{"compound": "CeOs4P12", "space_group": "Im-3", "method": "r2SCAN+D4", "ΔE_f [eV/atom]": -0.75}